Calculated properties

Within r2SCAN+rVV10, the band of the N-C stretch of CH3 bonded to N (mixed with the N-C stretch of CH2 bonded to C and N; C-C stretch of CH3 bonded to C; the higher in wavenumber of 2 such; one mode per cell) at the reacting site after the step N-H* + Hf(NEtMe)4 → N-Hf(NEtMe)3* + HNEtMe on (101) facet of SiO2 (α-cristobalite) terminated by NH2 at an areal density of 4.9 nm⁻² (1.6 nm² surface cell) (remark: such values missed their lab check in r2SCAN+rVV10; one of several forms of this termination; the product may have lower forms) is found to have an ω_harm of 1130 cm-1.